In3AlPAs3 in Pmm2, 1 GPa / r2SCAN / volume: 25.9 Å3/atom
Fe2Co in I4/mmm, 4 GPa / r²SCAN+rVV10 / volume: 11.2 Å3/atom
Cd3Hg2Te5 in Imm2 / Stillinger-Weber (force field) / volume: 33.9 Å3/atom
Bi2TaNbO8 in C2 / r²SCAN+D3(BJ) / volume: 13.0 Å3/atom
KMgBN2 in I-4m2 / r2SCAN / volume: 18.4 Å3/atom
AgCd2InS4 in I-42m / r²SCAN+D3(BJ)-ATM / volume: 24.7 Å3/atom
ScGaAl2N4 in Cmmm, -0.75% uniaxial strain along [100] / HSE06 / volume: 9.3 Å3/atom
Ag2ZnSiS2Se2 in Fmm2 / r²SCAN-L / volume: 22.6 Å3/atom
CuAu-ordered GaAlAs2 in P-4m2, 2 GPa / PET-OMat-S (machine-learned potential) / volume: 23.0 Å3/atom
GaInNAs in Pmn21, -3% equibiaxial strain in (001) / MS1 / volume: 18.4 Å3/atom
Zr4TiAg in P4/mmm / r²SCAN+SOC / volume: 21.2 Å3/atom
Nb2S5 in C2/c / PBEsol / volume: 19.8 Å3/atom